Crystal	Symmetry	Method	Remark	Alloy formation energy referenced to the Fm-3m phases of cobalt and platinum [meV atom⁻¹]
L10 CoPt	P4/mmm	WC	doubtful: it includes the strain energy of another functional's geometry	-78.79